Computed values

| Compound | Symmetry | System | Functional | Remark | Result |
|---|---|---|---|---|---|
| clean monoclinic HfO<sub>2</sub>(-111) slab | - | Cl atom (in CH3Cl2Si; bonded to Si, and to Hf of the surface; one of 2 alike) of reacted SiMeCl3 (split into CH3Cl2Si (on Hf and O) and Cl (on Hf)), adsorption density 0.76 nm⁻² | PBEsol ΔSCF on r2SCAN+rVV10 geometries | its lab check passed, but had no case like this; other products may be lower | core-level Cl 2p3/2 binding energy (from the vacuum level of the adsorbate-free surface, calibrated to one measured line) 205.53 eV |
| splitting of surface-bound HI into hydrogen and iodine adatoms on the (0001) face of ruthenium already carrying 2.0 CH<sub>2</sub>CHCHCH<sub>2</sub> per square nanometer | - | surface cell area 1.02 nm² | optB88-vdW//rev-vdW-DF2 | not checked against measurements | reaction energy (each species adsorbed separately) -2.42 eV |
| bare bixbyite Y2O3(111) | - | O atom (in CH3O; bonded to C, and to 2 Y of the surface) of reacted MeOH (split into CH3O (on Y) and H (on O)), coverage 0.52 per nm² | r2SCAN+rVV10 | other products may be lower | bond length O-C 1.40 Å; shortest bond length O-Y (to the surface) 2.39 Å; longest bond length O-Y (to the surface) 2.41 Å; height above the adsorbate-free surface's top heavy atom 0.4 Å |
| aqueous equilibrium [Ce(H2O)8]³⁺ + CH3O3S⁻ ⇌ [Ce(CH3O3S)(H2O)8]²⁺ | - | ligand, in any protonation state: methanesulfonate | r2SCAN-D4/SMD//B3LYP-D4 with 12 explicit outer waters | the same calculation in ωB97M-V/SMD missed its lab check; the method's mean absolute error on like measurements is 2.9 log units; Ce's f orbital was held fixed, which can move it by several kJ/mol | log10 of the binding constant at 25 °C 2.9 |
| gaseous SiF2I2 | - | name: difluorodiiodosilane | binary-encounter-Bethe (BEB) theory on Hartree-Fock orbitals with an ωB97M-V threshold | this method missed its lab check | peak total electron-impact ionization cross section 13.2 Å² |
| a single Ti adatom on Pt(100) | - | - | r2SCAN+rVV10 | this method missed its lab check on barriers; the adatom is metastable, as it's lower once it enters or rearranges the surface | hopping diffusion barrier in the easiest direction 1.442 eV; barrier for exchange with a surface atom 0.543 eV |
| ruthenium monosilicide | No. 221 | vacancy-mediated migration of Mo, Si sublattice, paired with V_Si, rich limits at the elemental references or the onset of spontaneous vacancy formation, other compounds not considered | optB86b-vdW on r2SCAN geometries | the same calculation in r2SCAN missed its lab check; an upper bound; diffusion in real samples may be far faster | activation energy of diffusion with equilibrium vacancies (Ru-rich) 2.66 eV; activation energy of diffusion with equilibrium vacancies (Si-rich) 3.26 eV |
| Ir(EtCp)(CO)2 adsorbed on Ir(111) precovered with 5.6 CO per nm² | - | 1.61 nm² cell | rev-vdW-DF2 | - | net Bader charge on the adsorbate 0.10 e; work function change on adsorption -0.83 eV; highest harmonic wavenumber of the adsorbate 3171 cm-1 |
| Ta(110) with a terrace Cl density of 0.8 per nm² | - | etch step *TaO + *Cl → TaOCl(g) (the Ta is an adatom, and takes Cl from the terrace), 1.23 nm² surface cell | r2SCAN+rVV10 | not checked against measurements | reaction energy (to the adsorbed products, before desorption) 0.04 eV |
| α-Al2O3 | R-3c | Y on Al's site next to interstitial O, charge +1, spin 1/2, about C1 symmetry, nucleus: Y with 10 O at 2.02 to 3.05 Å, part of the defect, 2.45 Å from the atom with the most spin | HSE06 hybrid DFT | the isotropic part lacks core polarization | principal ⁸⁹Y hyperfine value (smallest in size) 5.05 MHz; principal ⁸⁹Y hyperfine value (middle in size) 5.27 MHz; principal ⁸⁹Y hyperfine value (largest in size) 5.92 MHz |
| clean InAs(001) beta2(2x4) | - | reaction In(CH3)3(g) → In(CH3)2* + CH3* (dissociative adsorption) at the two atoms of one dimer (bare As and bare As), dimer in the top layer, surface cell of 2.96 nm² | transition-state theory on RPBE//r2SCAN+rVV10 | r2SCAN+rVV10 missed its lab check on barriers; a barrierless path may exist | log10 of the rate of crossing the barrier in s⁻¹ (from the gas at 1 Torr, per free site, 400 °C) -9.2; log10 of the rate of crossing the barrier in s⁻¹ (from the gas at 1 Torr, per free site, 550 °C) -7.3; log10 of the rate of crossing the barrier in s⁻¹ (from the gas at 1 Torr, per free site, 700 °C) -6.0 |
| vitreous TiSi<sub>2</sub>O<sub>6</sub> | - | one Ar atom, lowest-energy site in one cell, centered 3.07 Å from the nearest atom of the pristine glass, shortest contact Ar–O 3.14 Å | r2SCAN+rVV10 | not checked against measurements; a learned potential made the glass | solution energy (from the free gas, negative if bound) -0.27 eV; zero-point correction to the solution energy 0.01 eV |
| aqueous [Zr(C<sub>4</sub>H<sub>4</sub>O<sub>6</sub>)(OH)(H<sub>2</sub>O)<sub>4</sub>]⁺ ion | - | distorted pentagonal bipyramidal, singlet, ligand bound by 1 alcohol O and 1 carboxyl O, protonated at alcohol O and carboxyl O; ligand, in any protonation state: L-tartrate | ωB97M-V/SMD//B3LYP-D4 with no outer waters | - | intrinsic atomic orbital charge on Zr 1.76 e; intrinsic atomic orbital charge on the L-tartrate ligand -1.05 e; mean intrinsic atomic orbital charge per water ligand 0.17 e; intrinsic atomic orbital charge on the hydroxide ligand -0.39 e; intrinsic atomic orbital charge on the most positive H 0.442 e |
| bare θ-TaN(0001), ending in Ta | - | surface Ta atom (bonded to 3 N and H, and to C of the adsorbate; level with the adsorbate-free surface's top heavy atom; one of 2 alike) beside reacted SiMe3Cl (split into C2H6Si (on Ta), CH3 (on Ta) and Cl (on Ta)), adsorption density 1.12 nm⁻² | r2SCAN ΔSCF on r2SCAN+rVV10 geometries | its lab check passed, but had no case like this; the surface is metastable, as it has a lower form; other products may be lower | core-level Ta 4f7/2 binding-energy shift (relative to the substrate's own line) -0.82 eV; initial-state part of the Ta 4f7/2 shift (relative to the substrate's own line) -0.41 eV; final-state (screening) part of the Ta 4f7/2 shift (relative to the substrate's own line) -0.41 eV |
| SiH<sub>4</sub>(ads) → SiH<sub>3</sub>(ads) + H(ads) on C54 TiSi<sub>2</sub>(111) (Si termination, CH<sub>3</sub> precoverage 10.3 nm⁻²) | - | surface cell area 1.36 nm² | rev-vdW-DF2 | the layer has a lower arrangement that the search missed; the surface itself rearranges; may include a further rebuilding of the surface | Si-H distance in the transition state (breaking bond) 1.69 Å; magnitude of the transition state's imaginary frequency (rigid slab) 234 cm-1; net Bader charge on the adsorbate in the transition state -0.34 e; zero-point correction to the forward barrier 0.01 eV |
| the aqueous cleavage of the Zn-O bond of Zn(OH)(H2O)2-OZn(OH)(H2O)2 (a cluster model of an oxide of In, Ga, Zn or Sn, such as IGZO or ITO) by HO2⁻ (keeping its O-O bond) | - | 3 further explicit waters, etchant at 1 mol/L, a path on which the metal first binds the new group | PBE0-D3(BJ)/SMD//B3LYP-D4 | this method missed its lab check; includes the metal's uptake of water; the metal may hold too few waters; forms with a further bridge, which can be much lower, were left out | Gibbs energy of the reactant complex relative to the separated reactants (25 °C) -39.5 kJ/mol |
| bilayer of GaSe-type GaInS2 (S-Ga-In-S from the bottom) on SnS2 in AbC CbbC stacking | - | anion positions in capital letters, lowest plane first, strained to remove the lattice mismatch | r2SCAN+rVV10 | not checked against measurements | energy relative to AbC AccA stacking 73.14 meV per unit cell; interlayer spacing between the facing atomic planes 3.788 Å; electrostatic potential step (vacuum above minus below) -414.2 mV |
| gas-phase Co(acac)2 + OH -> Co(CH<sub>3</sub>C(O)CHC(CH<sub>2</sub>)O)(acac) + H<sub>2</sub>O | - | acac: acetylacetonate | transition-state theory with Eckart tunneling on r2SCAN-D4//ωB97X-D3(BJ) | not checked against measurements | log10 of the rate constant in cm³ molecule⁻¹ s⁻¹ (100 °C, high-pressure limit) -9.3; log10 of the rate constant in cm³ molecule⁻¹ s⁻¹ (200 °C, high-pressure limit) -9.6; log10 of the rate constant in cm³ molecule⁻¹ s⁻¹ (300 °C, high-pressure limit) -10.0; log10 of the rate constant in cm³ molecule⁻¹ s⁻¹ (400 °C, high-pressure limit) -10.3 |
| N on Ge's site with added H near the interface of pseudomorphic Si0.5Ge0.5 on Si(001) | - | 3.1 Å into the Si0.5Ge0.5 from interface 1 | HSE06 hybrid DFT | one site in one model; the passivant doesn't stay bonded at the defect; not checked against measurements | binding energy (positive if bound) relative to a free H atom (charge 0 before and after) 2.61 eV; binding energy (positive if bound) relative to a free H atom (Fermi level at the VBM of Si0.5Ge0.5) 2.60 eV; binding energy (positive if bound) relative to a free H atom (Fermi level at mid-gap of Si0.5Ge0.5) 2.57 eV |
| reaction Al(CH3CH(CH2)CH3)2(dmap)* → Al(CH3CH(CH2)CH3)2* + dmap* on Al-terminated Ni2Al3(10-11) | - | dmap: 1-dimethylamino-2-propoxide | r2SCAN+rVV10//rev-vdW-DF2 | this method puts whole depositions too far uphill | reaction energy (each species adsorbed separately) -0.37 eV |
| amorphous In-Ga-O with In:Ga = 1:5 | - | O atom (bonded to 1 In and 2 Ga at 1.79 to 2.16 Å), sample 4, generated by quenching, no defect introduced | LAK on r2SCAN geometries | such values missed their lab check; a learned potential made the glass | quadrupole coupling C_Q of ¹⁷O 4.74 MHz |
| silicon | - | Au–F complex (Au<sub>Si</sub>–F<sub>i</sub>), global-minimum configuration found for each charge state | HSE06 hybrid DFT | the spin is unsure; it may have changed its form | change in formation energy at -2% biaxial strain in the (001) plane in the most favourable orientation (charge 0) 186 meV; change in formation energy at +2% biaxial strain in the (001) plane in the most favourable orientation (charge 0) -310 meV |
| HZO | No. 7 | W–vacancy complex (WHf–VO), ordered alloy, ground-state structure in each charge state | HSE06 hybrid DFT | the spin is unsure; its two charges lie on unlike sites or axes; not checked against measurements | transition level above valence band (+3/+2) 3.22 eV; pressure coefficient of the transition level's height above the valence band (+3/+2) -23 meV/GPa; pressure coefficient of the transition level's depth below the conduction band (+3/+2) 34 meV/GPa |
| Si–Si bond breaking in SiH<sub>3</sub>–SiH<sub>3</sub> by the F⁻ ion in aqueous medium, a molecular cluster model of silicon | - | 1 M etchant, no further explicit water, associative path | DLPNO-CCSD(T)/CBS//B3LYP-D4 plus ωB97M-V/SMD solvation | this method missed its lab check; the change with temperature is unreliable; rough, as its top isn't a saddle; with so few waters the barrier may be far off | log10 of the Eyring rate per bond in s⁻¹ (80 °C, 1 mol/L of etchant) 8.1 |